(001) Sc3ReO surface (space group No. 12)
functional: r²SCAN
E_vac − EF: 2.54 eV

(01-12) Mo6Fe7 mu phase surface
functional: r²SCAN
E_vac − EF: 4.44 eV

(310) Ti2CuSi2 surface (space group No. 127)
functional: r²SCAN
E_vac − EF: 4.23 eV

(100) Sm2W3Si4 surface (space group No. 14)
functional: r²SCAN
E_vac − EF: 3.91 eV

Cu3AsSe2S2 (space group C2), (101) surface
functional: r²SCAN
E_vac − EF: 5.43 eV

(010) Hf2Sb3Te surface (space group No. 58)
functional: r2SCAN+rVV10
E_vac − EF: 4.27 eV

Ti6Ga2O (space group P-3m1), (10-11) surface
functional: r²SCAN
E_vac − EF: 3.90 eV

TiVO4 (space group C2/m), (201) surface
functional: r²SCAN
E_vac − EF: 5.59 eV

(401) Co8Ni3 surface (space group No. 12)
functional: r²SCAN
E_vac − EF: 4.50 eV

(001) BaSnP surface (space group No. 129)
functional: r²SCAN
E_vac − EF: 2.85 eV

(041) ScNiZn surface (space group No. 63), no spin
functional: r2SCAN+rVV10
E_vac − EF: 3.68 eV

(110) Li2PtSb surface (space group No. 216)
functional: r2SCAN+rVV10
E_vac − EF: 4.15 eV